DFT results

Within r2SCAN+rVV10, the reaction [C4H9O3P]H* + Hf(NMe2)4 → [C4H9O3P]Hf(NMe2)3* + HNMe2 (Hf(NMe2)4 = tetrakis(dimethylamido)hafnium) at a full inhibitor layer of butylphosphonic acid (bound by BuPO3H2 → PC4H10O3* + ½ H2; 5.4 per nm²), less one molecule per cell, on clean Cu(111) (1.48 nm² cell) (remark: not checked against measurements; the reference layer relaxed to a lower form) is found to have an apparent activation energy relative to the separated reactants of 0.59 eV, a reaction barrier from the adsorbed state of 1.14 eV, an adsorbed-product state energy with respect to the isolated reactants of 0.52 eV and an energy of the separated products relative to the separated reactants of 0.03 eV.
Within r2SCAN+rVV10//rev-vdW-DF2, CH₃NCH* → CH₃NC* + H* on Ru(0001) (remark: not checked against measurements) is found to have a ΔE of reaction with adsorbates at infinite separation of -0.02 eV.
the isolated neutral K–W diatomic system (lowest electronic state found, classical scattering by the repulsive part of the potential, by centre-of-mass energy) was studied in scalar-relativistic ωB97M-V (remark: not checked against measurements), where its momentum transfer cross-section σ_mt at a collision energy of 100 eV equals 4.32 Å², its momentum transfer cross-section σ_mt at a collision energy of 300 eV equals 2.65 Å², its momentum transfer cross-section σ_mt at a collision energy of 1000 eV equals 1.43 Å² and its momentum transfer cross-section σ_mt at a collision energy of 3000 eV equals 0.745 Å².
Within PBEsol on rescaled r2SCAN geometries, a free-standing 1.1 nm thick (111) film of Rh in Fm-3m (5 atomic layers, with 8 F atoms/nm² adsorbed in an ordered layer on the top face, 300 K, current along [10-1]) (remark: not checked against measurements) is found to have a ballistic conductance per unit width at E − E_F = -0.2 eV of 23.4 G₀/nm, a ballistic conductance per unit width at E − E_F = -0.1 eV of 23.3 G₀/nm, a ballistic conductance per unit width at E − E_F = +0.1 eV of 20.9 G₀/nm and a ballistic conductance per unit width at E − E_F = +0.2 eV of 21.3 G₀/nm.
A Co interstitial in 2H-AlN was studied in r2SCAN with HSE06 band edges (remark: a lower state may be missing; less sure for a partly filled d or f shell; an unsure finite-size correction; the host's gap may be too narrow), where its (+3/+2) defect level above the top of the valence band equals 0.72 eV, its (+3/+2) defect level below the bottom of the conduction band equals 4.88 eV, its (+2/+1) defect level above the top of the valence band equals 1.40 eV and its (+2/+1) defect level below the bottom of the conduction band equals 4.19 eV.
an O vacancy near the interface of Hf0.5Zr0.5O2/SiO2 on Si(001) (1.7 Å into the amorphous SiO2 from interface 3, the second interface of SiO2 with Hf0.5Zr0.5O2, at a site bonded to 2 Si) was studied in HSE06 (remark: one site in one model; this method missed its lab check), where its Fermi contact coupling of 29Si at the atom carrying the most spin, charge state +1 equals -1147.2 MHz.
A Zn atom (bonded to 4 O; 3.60 Å from the defect) at an O vacancy holding two H (charge 0; as two H on metals; the missing O was bonded to 1 In, 1 Ga and 1 Zn; nearest metals Ga at 1.7 Å, Zn at 1.8 Å, In at 2.7 Å, Zn at 2.8 Å and In at 3.5 Å) in amorphous InGaZnO4 of low density (5.24 g/cm³) was studied in r2SCAN (remark: such values missed their lab check; a learned potential made the glass), where its ⁶⁷Zn quadrupolar coupling constant C_Q equals 40.2 MHz and its electric-field-gradient (EFG) asymmetry η equals 0.56.
Within rev-vdW-DF2//r2SCAN+rVV10, H₂O adsorbed on H-terminated Si(110), with one H on each top Si atom (coverage 0.80 per nm², intact) (remark: not checked against measurements) is found to have an adsorption energy E_ads (negative = exothermic) of -0.12 eV.